We ran r²SCAN+U+rVV10 on tetragonal scheelite bismuth orthovanadate and found that its calculated minimum direct band gap is 2.48 eV. We ran r2SCAN on FeRu [Pm-3m, no. 221] and found that its mean atomic volume is 13 Å³/atom. When AgNbSiS4 [Pnma, no. 62] is calculated with r²SCAN+rVV10, the net magnetic moment μ is 0.0 μ_B/atom. When chromium(IV) oxide (CrO2) [Pmmn, no. 59] is calculated with r²SCAN+rVV10, the maximum atomic magnetic moment μ_max is 1.77 μ_B, the magnetization is 0.75 T and the energy of the lowest non-ferromagnetic order relative to the ferromagnetic state is 5 meV per magnetic atom. Measurements on CrO2 (rutile, P42/mnm) find a saturation magnetisation of 0.647 T (293 K). When Ba2NbMoO6 [R-3m, no. 166] is calculated with HSE06, the formation energy from the elements is -2.7 eV per atom. When BaIrTe3 [P21/c] is calculated with r2SCAN, the formation energy from the elements is -0.9 eV per atom. When TaFeAl2 [P1, no. 1] is calculated with r2SCAN, the net magnetic moment μ is 0.2 μ_B/atom. We ran HSE06 on (KrF2)2·HF [Cm, no. 8] and found that its calculated electronic band gap is 5.0 eV. When RuPd3P5 [Cmc2_1, no. 36] is calculated with r²SCAN+rVV10, the net magnetic moment μ is 0.0 μ_B/atom. When ScCo5Si2 [P4/mmm, no. 123] (j: 0.35, double counting: fixed, bands: pbesol, kelvin: 600) is calculated with PBEsol+DMFT at 600 K with J = 0.35 eV and a fixed double counting, paramagnetic, the paramagnetic DMFT band gap is 0.0 eV, the mass enhancement m*/m from DFT+DMFT is 1.66, the Sommerfeld constant per formula unit calculated within DMFT is 66.2 mJ/(mol K²), the DMFT long-time local moment along one axis in the paramagnetic state, maximum over sites is 0.61 μ_B and the largest equal-time local moment along one axis in DMFT is 1.41 μ_B. When Co2InAlO6 [C2/m, no. 12] is calculated with r²SCAN+U, the D_calc is 5.66 g/cc and the ΔE vs. competing phases is 64 meV atom⁻¹. We ran r²SCAN+U on Ti3SiO6 [P1, no. 1] and found that its formation energy from the elements is -3.0 eV per atom. We ran r2SCAN on MgB12H9 [C2/m] and found that its D_calc is 1.35 g/cc, its ΔE vs. competing phases is 13 meV atom⁻¹ and its cohesive energy of the solid is 4.67 eV per atom. When TlLa2InO6 [P2_1/c, no. 14] is calculated with HSE06, the formation energy from the elements is -2.3 eV per atom. We ran r2SCAN on ordered CoGa0.5Al0.5 [P4/mmm, no. 123] and found that its D_calc is 7.75 g/cc, its ΔE vs. competing phases is -1 meV atom⁻¹, its cohesive energy of the solid is 4.34 eV per atom and its DOS(EF) is 0.29 per eV per atom. We ran r²SCAN+rVV10 on ordered Sb2Se0.75S2.25 [P-1, no. 2] and found that its mean atomic volume is 25 Å³/atom. We ran PBEsol on LiTi2Co2Rh4InSn2 [I4/mmm] and found that its mean atomic volume is 14 Å³/atom. We ran HSE06 fit to orders on CrMoF6 [R-3] (transition: Curie) and found that its mean-field Curie temperature from HSE06 energy mapping is 48 K, its HSE06 Weiss constant from a fit to ordered spin states is -44 K and its magnon bandwidth from HSE06 energy mapping is 9 meV. When CaMn2GeN4 [Pc, no. 7] is calculated with r2SCAN, the mean atomic volume is 11 Å³/atom. When LaY2H6 [Immm, no. 71] is calculated with r2SCAN, the weight fraction released as H2 in the first step is 0.62 %. We ran r²SCAN+U+rVV10 on Fe7O7(OH)5 [Cm] and found that its modulus of rigidity (G) is 32 GPa and its Young modulus is 85 GPa. We ran the RPA on a reaction (on r²SCAN's orbitals) on Mn4Rh3Pt [P4/mmm, no. 123] and found that its reaction energy for release of solid Mn (RPA) is 0.58 eV per Mn atom. We ran r2SCAN on PdSc2O4 [Immm, no. 71] and found that its ΔE vs. competing phases is 218 meV atom⁻¹ and its cohesive energy of the solid is 6.06 eV per atom. When Zn3O2Te [P2_1, no. 4] is calculated with r²SCAN+rVV10, the D_calc is 6.12 g/cc, the ΔE vs. competing phases is 81 meV atom⁻¹ and the cohesive energy of the solid is 3.42 eV per atom. We ran r²SCAN+rVV10 on the (021) surface of K8Ti9Te18 [Cm] and found that its surface energy γ is 0.4 J/m2. We ran r²SCAN+rVV10 on Y2PtSe4 [P2_1/c, no. 14] and found that its D_calc is 6.88 g/cc, its ΔE vs. competing phases is 52 meV atom⁻¹ and its cohesive energy of the solid is 5.28 eV per atom. We ran r2SCAN on LuOsPd [P3m1, no. 156] and found that its D_calc is 14.81 g/cc, its ΔE vs. competing phases is 113 meV atom⁻¹, its cohesive energy of the solid is 6.08 eV per atom and its DOS(EF) is 0.50 per eV per atom. We ran HSE06 on ferrous orthosilicate (Fe2SiO4) [Fddd, no. 70] and found that its calculated electronic band gap is 2.4 eV. When TiSnO2 [P2_1, no. 4] is calculated with r²SCAN+U+rVV10, the mean atomic volume is 16 Å³/atom. We ran r2SCAN on Cr5CoGa2 [P4/mmm, no. 123] and found that its mean atomic volume is 13 Å³/atom. When V2HF3 [Amm2] is calculated with r2SCAN, the modulus of rigidity (G) is 34 GPa and the Young modulus is 91 GPa. We ran r2SCAN on Cs36CrAg17Bi18 [P-1, no. 2] and found that its formation energy from the elements is -0.4 eV per atom.